Computed values

[r2SCAN] amorphous In-Ga-Zn oxide (In:Ga:Zn = 3:2:1), O atom (bonded to 1 In and 2 Ga; 2.97 Å from the defect) at interstitial H (charge -1; as a hydroxyl; nearest metals Ga at 2.5 Å, In at 2.7 Å, In at 2.9 Å, In at 2.9 Å and In at 3.0 Å) (remark: not checked against measurements; a learned potential made the glass; it may ionize in a larger cell; metals trap two of the electrons, and in HSE06 such forms are almost never as stable as charge +1; includes a lasting rearrangement of the glass; without the cell's charged background, about 0.2 eV higher per unit of positive charge; with the core hole its sign may differ): initial-state ΔBE(O 1s) vs. the O mean in the defect-free film = -0.09 eV, initial-state O 1s core-level binding energy shift relative to the same atom in the defect-free structure = 0.05 eV
[r2SCAN] a-Ga-Zn-O (cation ratio Ga:Zn = 5:1), O atom (bonded to 3 Ga; 2.47 Å from the defect) at interstitial H (charge -1; as H on metal; nearest metals Ga at 1.6 Å, Ga at 2.1 Å, Ga at 2.5 Å, Ga at 3.0 Å and Ga at 3.7 Å) (remark: not checked against measurements; a learned potential made the glass; usually not the lowest form at this charge; includes a lasting rearrangement of the glass; without the cell's charged background, about 0.2 eV higher per unit of positive charge; with the core hole its sign may differ): initial-state ΔBE(O 1s) vs. the O mean in the defect-free film = 0.23 eV, initial-state O 1s core-level binding energy shift relative to the same atom in the defect-free structure = 0.11 eV
[r2SCAN] a-Ga-Zn-O (cation ratio Ga:Zn = 2:1), O atom (bonded to 3 Ga; 2.82 Å from the defect) at interstitial H (charge -1; as H on metal; nearest metals Ga at 1.6 Å, Ga at 2.0 Å, Ga at 2.5 Å, Ga at 3.1 Å and Zn at 3.4 Å) (remark: not checked against measurements; a learned potential made the glass; usually not the lowest form at this charge; without the cell's charged background, about 0.2 eV higher per unit of positive charge; with the core hole its sign may differ): initial-state ΔBE(O 1s) vs. the O mean in the defect-free film = 1.01 eV, initial-state O 1s core-level binding energy shift relative to the same atom in the defect-free structure = -0.06 eV